| formula | space group | system | theory | remark | result |
|---|---|---|---|---|---|
| cubic Si | Fd-3m, No. 227 | 30° Shockley partial dislocation with an Ga interstitial, Burgers vector 1/6⟨112⟩, line along ⟨110⟩, glide plane (111), core structure: glide set, with its core atoms paired along the line, one defect per 15.4 Å of line | HSE06 on r²SCAN geometries | not checked against measurements | ground-state charge of the core-segregated defect with EF at the middle of the band gap 1 e; thermodynamically stable defect charge state in bulk, midgap Fermi level 1 e; +1/0 charge-state transition energy at the dislocation core, referenced to the bulk valence band edge 0.95 eV |
| lithium interstitial in amorphous TeO2 | - | midgap Fermi level | r²SCAN | not checked against measurements; a learned potential made the glass | most stable charge state 1 e |
| extra Sb atom in amorphous phosphosilicate with eight Si per P | - | midgap Fermi level | DD-PBE0 on r²SCAN geometries | not checked against measurements; the glass is a bond-switching model | most stable charge state 1 e |
| interstitial Ag in organosilicate glass (SiCOH), CH3/Si = 1/3 | - | midgap Fermi level | PBEsol on r²SCAN geometries | not checked against measurements; the glass is a bond-switching model | most stable charge state 1 e |